[PBEsol] VMoP2 (space group P-3m1), (10-10) surface, 5.4 Å film: work function = 4.84 eV
[BEEF-vdW] CaLaIrCu (space group Amm2), (110) surface, 8.6 Å film: work function = 3.27 eV
[HSE06] Co6Fe5Si (0 0 1) (space group Immm), thickness t = 5.9 Å: work function = 4.81 eV
[PBEsol] Ta5Ti2 (1 0 0) (space group I4/mmm), thickness t = 4.9 Å: work function = 3.70 eV
[r2SCAN+SOC] RhAsS (0 1 0) (space group Pmn2_1), thickness t = 9.4 Å (remark: doubtful): work function = 4.66 eV
[HSE06] Ni2CoMo3Si3 (0 1 0) (space group Imm2), thickness t = 4.0 Å: work function = 4.75 eV
[r2SCAN+D3(BJ)-ATM] BiAlO4 (1 0 0) (space group Cmmm), thickness t = 9.7 Å: work function = 7.12 eV
[PBEsol] Zn2Cu2Ca (1 0 0) (space group I4/mmm), thickness t = 8.2 Å: work function = 3.78 eV
[r2SCAN] TaHf2S3Te3, Sb substituting for Te (Sb_Te) (site 2 of 3) in a sheet, 1-in-9 replacement: work function = 4.75 eV
[HSE06] Mo2Ti, (110)-oriented film, t ≈ 11 Å, outermost Ti atoms replaced with Al: work function = 4.49 eV
[r2SCAN] Ni3CoFe (1 1 0) (space group I4mm), thickness t = 3.5 Å: work function = 4.71 eV
[rev-vdW-DF2] Rh4Ir5 (0 0 1) (space group Immm), thickness t = 17.1 Å: work function = 5.74 eV